Computed values

Ta4W5 (space group P-3m1)
functional: r2SCAN
lattice constant a: 4.551 Å
lattice constant c: 8.366 Å
density: 18.18 g/cm³
mean distance to the nearest neighbour: 2.739 Å
shortest distance between two atoms: 2.700 Å

cubic dinickel silicide (space group Fm-3m), (111) face, 15.2 Å film
functional: HSE06
density of states within about 0.2 eV of the Fermi level: 0.397 states/eV per atom

orthorhombic ZnRu6V5 (space group Cmmm)
functional: PBEsol
lowest optical phonon at the zone centre (negative if imaginary): 104.2 cm⁻¹

Zr2Ni2Li (space group P4/mbm)
functional: HSE03
computed band gap: 0.00 eV